Simulation summary

Formula & Symmetry & Method & Formation energy [eV per atom] \\
\hline
Bi$_{2}$SbTe$_{5}$ & #166 & r²SCAN+rVV10 & -0.13 \\
MgSn$_{24}$S$_{53}$ & #8 & r²SCAN+rVV10 & -0.49 \\
In$_{3}$C$_{2}$F & #6 & r2SCAN & -0.59 \\
Au$_{2}$Ga$_{2}$SiO$_{4}$ & #1 & r2SCAN & -1.74 \\
Ti$_{12}$Mn$_{12}$N$_{5}$ & #216 & r2SCAN & -0.73 \\
Hf$_{3}$BN$_{5}$ & #130 & r2SCAN & -1.52 \\
Sr3ZrSe5 & C2/m & r2SCAN & -2.08 \\
CuCd$_{3}$O$_{4}$ & #12 & r²SCAN+U & -1.14 \\
Cu$_{3}$Cr$_{2}$F$_{17}$ & #12 & r²SCAN+rVV10 & -2.14 \\
Cu$_{2}$IBr & #156 & r2SCAN & -0.26 \\
TcClF$_{3}$ & #14 & r²SCAN+rVV10 & -2.03 \\
GeWO$_{5}$ & #139 & r²SCAN+rVV10 & -1.79 \\
V$_{2}$AuGe & #15 & r2SCAN & -0.06 \\
MnSc$_{2}$AlO$_{6}$ & #187 & r²SCAN+U & -3.29 \\
Ga5Al15O26 & R-3m & r2SCAN & -2.87 \\
Si$_{3}$B$_{3}$P$_{3}$H$_{16}$ & #24 & r2SCAN & -0.10 \\